First-principles data

With DFT (r2SCAN), we obtain for Sr3Ga3Ge2TaO14 [P321] a bulk over shear modulus of 2.16, a longitudinal sound speed of 5.52 km/s, a transverse sound speed of 2.95 km/s, a mean sound speed of 3.30 km/s, a Debye temperature of 411 K and a minimum lattice thermal conductivity of 1.1 W/(m K). With DFT (r2SCAN), we obtain for Ca3Zr2SnN6 [C2/m] a bulk over shear modulus of 1.45, a longitudinal sound speed of 7.79 km/s, a transverse sound speed of 4.67 km/s, a mean sound speed of 5.16 km/s, a Debye temperature of 650 K and a minimum lattice thermal conductivity of 1.7 W/(m K). Calculations on grattarolaite (Fe$_{3}$O$_{3}$(PO$_{4}$)) with r2SCAN+U yield a bulk over shear modulus of 2.89, a longitudinal sound speed of 7.51 km/s, a transverse sound speed of 3.65 km/s, a mean sound speed of 4.10 km/s, a Debye temperature of 539 K and a minimum lattice thermal conductivity of 1.6 W/(m K). With DFT (r2SCAN), we obtain for MgH$_{4}$C$_{4}$O$_{6}$ [C2/c] a bulk over shear modulus of 2.07, a longitudinal sound speed of 6.01 km/s, a transverse sound speed of 3.26 km/s, a mean sound speed of 3.63 km/s, a Debye temperature of 511 K and a minimum lattice thermal conductivity of 1.6 W/(m K). With DFT (r2SCAN), we obtain for Cu$_{12}$Zn$_{3}$Ge [P4/mmm] (remark: metallic, and in good metals electrons carry most of the heat) a bulk over shear modulus of 2.90, a longitudinal sound speed of 4.93 km/s, a transverse sound speed of 2.39 km/s, a mean sound speed of 2.69 km/s, a Debye temperature of 350 K and a minimum lattice thermal conductivity of 1.0 W/(m K). Calculations on Cs$_{3}$NpO$_{2}$Cl$_{4}$ [C2/c] with r2SCAN+rVV10 yield a bulk over shear modulus of 2.39, a longitudinal sound speed of 2.62 km/s, a transverse sound speed of 1.36 km/s, a mean sound speed of 1.52 km/s, a Debye temperature of 143 K and a minimum lattice thermal conductivity of 0.30 W/(m K). Calculations on GdNiAl4Ge2 [R-3m] with DFT (r2SCAN) (remark: metallic, and in good metals electrons carry most of the heat) yield a bulk over shear modulus of 1.45, a longitudinal sound speed of 5.86 km/s, a transverse sound speed of 3.51 km/s, a mean sound speed of 3.88 km/s, a Debye temperature of 436 K and a minimum lattice thermal conductivity of 1.0 W/(m K). Calculations on BaHo$_{2}$PdO$_{5}$ [P4/mbm] with DFT (r2SCAN) yield a bulk over shear modulus of 2.09, a longitudinal sound speed of 5.31 km/s, a transverse sound speed of 2.87 km/s, a mean sound speed of 3.20 km/s, a Debye temperature of 399 K and a minimum lattice thermal conductivity of 1.1 W/(m K). With DFT (r2SCAN), we obtain for LaCoNiGe$_{2}$ [I-4m2] (remark: metallic, and in good metals electrons carry most of the heat) a bulk over shear modulus of 1.60, a longitudinal sound speed of 5.12 km/s, a transverse sound speed of 2.99 km/s, a mean sound speed of 3.32 km/s, a Debye temperature of 381 K and a minimum lattice thermal conductivity of 0.92 W/(m K). With DFT (r2SCAN), we obtain for Y3Mg3Au2Zn [P-62m] (remark: metallic, and in good metals electrons carry most of the heat) a bulk over shear modulus of 2.46, a longitudinal sound speed of 4.09 km/s, a transverse sound speed of 2.10 km/s, a mean sound speed of 2.35 km/s, a Debye temperature of 248 K and a minimum lattice thermal conductivity of 0.58 W/(m K). Calculations on Ba$_{3}$Ag$_{2}$Au [Cmmm] with DFT (r2SCAN) (remark: metallic, and in good metals electrons carry most of the heat) yield a bulk over shear modulus of 2.30, a longitudinal sound speed of 2.56 km/s, a transverse sound speed of 1.34 km/s, a mean sound speed of 1.50 km/s, a Debye temperature of 139 K and a minimum lattice thermal conductivity of 0.28 W/(m K). With DFT (r2SCAN), we obtain for CaLaGa$_{3}$S$_{7}$ [P2$_{1}$] a bulk over shear modulus of 2.33, a longitudinal sound speed of 4.84 km/s, a transverse sound speed of 2.53 km/s, a mean sound speed of 2.83 km/s, a Debye temperature of 292 K and a minimum lattice thermal conductivity of 0.66 W/(m K).